## ZnSc<sub>2</sub>O<sub>4</sub> [Fd-3m], (100) facet
r²SCAN results
ionization energy: 5.7 eV

## Ta<sub>2</sub>NbNi<sub>2</sub>RuB<sub>4</sub> [Pmm2], spin-orbit: if heavy
Eliashberg theory (on r2SCAN's linear response, with PBEsol's spin-orbit correction) results
superconducting temperature by isotropic Eliashberg theory in r2SCAN, with any correction for spin-orbit coupling: 10.5 K
superconducting temperature by anisotropic Eliashberg theory in r2SCAN, with any correction for spin-orbit coupling: 11.1 K
electron-phonon coupling λ in r2SCAN, with any correction for spin-orbit coupling: 1.10
logarithmic mean energy of the phonons that couple in r2SCAN, with any correction for spin-orbit coupling: 13.9 meV
Sommerfeld coefficient γ in r2SCAN, with any correction for spin-orbit coupling: 27.32 mJ/(mol K²)
London penetration depth without defects in r2SCAN, with any correction for spin-orbit coupling: 110 nm

## K2Se5 [C2/m]
r²SCAN results
volume: 29 Å³ per atom

## Bi<sub>9</sub>Sb<sub>4</sub>As<sub>3</sub> [R-3m]
r2SCAN+rVV10 results
resistivity times mean free path: 36.9 10⁻¹⁶ Ω m²
resistivity times mean free path, along the best axis: 35.7 10⁻¹⁶ Ω m²
resistivity times mean free path, along the worst axis: 39.4 10⁻¹⁶ Ω m²
spin polarisation of the current, negative for the minority spin: 0.00 %

## KBa<sub>2</sub>GaO<sub>4</sub> [Pnma], temperature: 300, mass of: Ba, mass: 39.0
Boltzmann equation in r2SCAN, with Ba's mass set to 39 results
mean lattice thermal conductivity at 300 K by the Boltzmann equation in r2SCAN, with one element's mass changed: 1.69 W/(m K)
lattice thermal conductivity in its best direction at 300 K by the Boltzmann equation in r2SCAN, with one element's mass changed: 1.81 W/(m K)
lattice thermal conductivity in its worst direction at 300 K by the Boltzmann equation in r2SCAN, with one element's mass changed: 1.62 W/(m K)
ratio of the best direction's lattice thermal conductivity to the worst's at 300 K by the Boltzmann equation in r2SCAN, with one element's mass changed: 1.12
mean lattice thermal conductivity with one isotope of each element at 300 K by the Boltzmann equation in r2SCAN, with one element's mass changed: 1.70 W/(m K)
mean width of the phonons, as a share of their frequency, at 300 K by the Boltzmann equation in r2SCAN, with one element's mass changed: 4.93 %

## Mn<sub>3</sub>RhPd<sub>2</sub> [C2/m]
r²SCAN results
density: 9.18 g/cm³
energy above competing phases: 11 meV/atom
cohesive energy: 4.39 eV/atom
states at Fermi level: 0.45 per eV per atom

## LiTaIrGa [F-43m]
r2SCAN+rVV10 results
formation energy: -0.6 eV per atom

## CaSn<sub>2</sub>N<sub>2</sub> [R-3m]
r²SCAN results
magnetic moment: 0.0 μB per atom

## MgTi<sub>6</sub>In [Fm-3m]
GGA-PBEsol results
shear modulus: 60 GPa
Young's modulus: 151 GPa

## Li3Hf3Ta2Co5Ge5 [C2], temperature: 600, bands: hse06, doping: 21
Boltzmann transport at a constant relaxation time (r2SCAN's bands fitted to HSE06's, with spin-orbit coupling) results
Seebeck coefficient with 10²¹ electrons per cm³ at 600 K from the bands alone: -138 μV/K
conductivity mass with 10²¹ electrons per cm³ at 600 K: 2.08 mₑ
complexity factor with 10²¹ electrons per cm³ at 600 K: 1.5
peak power factor with electrons at 600 K for 10 fs: 26.0 μW/(cm K²)
peak power factor with electrons at 600 K for 10 fs along the best axis: 39.5 μW/(cm K²)
ratio of the best axis's peak power factor with electrons at 600 K to the worst axis's at that doping: 2.3

## willemite-II trisilicon tetranitride, (110) facet
r²SCAN results
surface energy: 2.8 J/m²
experiment: Si3N4 (phase not stated): mean surface energy 1.8 J/m² (clean powder)

## CmMnCo<sub>2</sub>Sn<sub>2</sub> [P-3m1]
r²SCAN results
largest atomic moment: 7.01 μB
magnetisation: 0.13 T
size of the spin polarisation at Fermi level: 8 %
lead of parallel spins over the best other order: -34 meV per magnetic atom

## nickel(IV) oxide [Pnnm]
r2SCAN+U+rVV10 results
bulk modulus: 141 GPa

## RbHg<sub>2</sub>AlTe<sub>4</sub> [P3<sub>1</sub>21], temperature: 300
r²SCAN results
lattice thermal conductivity along c at 300 K by the Boltzmann equation in r2SCAN: 0.20 W/(m K)

## TaPt2 [Cmcm], (100) surface
r²SCAN results
work function: 5.4 eV

## GdAlSiO [R-3m]
r²SCAN results
density: 5.27 g/cm³
energy above competing phases: 126 meV/atom
cohesive energy: 5.49 eV/atom

## MgSn<sub>3</sub>Sb<sub>3</sub>Te [Pm-3m]
r2SCAN+rVV10 results
formation energy: -0.1 eV per atom

## Zn<sub>3</sub>Ga<sub>4</sub>N<sub>6</sub> [Pnnm]
r²SCAN results
volume: 13 Å³ per atom

## NdNiGe3 [Cmmm]
r²SCAN results
remark: 4f moments left out
magnetic moment: 0.0 μB per atom

## SiO2 [Cc]
GGA-PBEsol results
density: 2.17 g/cm³
energy above competing phases: -318 meV/atom
experiment: density 2.27 g/cm³ (low tridymite (monoclinic), 293 K)

## K<sub>2</sub>SrBeI<sub>4</sub>Br<sub>2</sub> [Cmc2<sub>1</sub>], temperature: 300
r²SCAN results
lattice thermal conductivity in its best direction at 300 K by the Boltzmann equation in r2SCAN: 0.34 W/(m K)
mean lattice thermal conductivity with one isotope of each element at 300 K by the Boltzmann equation in r2SCAN: 0.29 W/(m K)
share of the heat-carrying phonons' scattering that is by four-phonon collisions at 300 K by the Boltzmann equation in r2SCAN: 18.7 %
free path beyond which half of the heat is carried at 300 K by the Boltzmann equation in r2SCAN: 9.3 nm
lattice thermal conductivity along a at 300 K by the Boltzmann equation in r2SCAN: 0.27 W/(m K)
lattice thermal conductivity along b at 300 K by the Boltzmann equation in r2SCAN: 0.25 W/(m K)

## Ba<sub>2</sub>HfO<sub>4</sub> [I4/mmm]
G₀W₀@r2SCAN, with spin-orbit coupling where it matters, averaged at 300 K, over all directions results
mean hole mass by G0W0: 1.60 mₑ

## KNaPb<sub>2</sub>Mg<sub>2</sub>In<sub>2</sub>Se<sub>8</sub> [C2/m]
a learned potential, harmonic, on a structure that the potential relaxed and DFT didn't results
lowest optical phonon at Γ (negative if imaginary) by a learned potential: 28 cm⁻¹
highest phonon at Γ without the LO shift by a learned potential: 272 cm⁻¹
lowest phonon among the waves that double the cell (negative if imaginary) by a learned potential: -31 cm⁻¹
most imaginary phonon (negative, or 0 if there is none) by a learned potential: -31 cm⁻¹
top of the phonon spectrum by a learned potential: 282 cm⁻¹

## Ra6Pt2TlBi [Amm2], spin-orbit: if heavy
Eliashberg theory (on r2SCAN's linear response, with PBEsol's spin-orbit correction) results
superconducting temperature by isotropic Eliashberg theory in r2SCAN, with any correction for spin-orbit coupling: 0.0 K
superconducting temperature by anisotropic Eliashberg theory in r2SCAN, with any correction for spin-orbit coupling: 0.0 K
electron-phonon coupling λ in r2SCAN, with any correction for spin-orbit coupling: 0.17
logarithmic mean energy of the phonons that couple in r2SCAN, with any correction for spin-orbit coupling: 5.2 meV
Sommerfeld coefficient γ in r2SCAN, with any correction for spin-orbit coupling: 8.70 mJ/(mol K²)
product of λ and the phonons' mean square energy: 6 meV²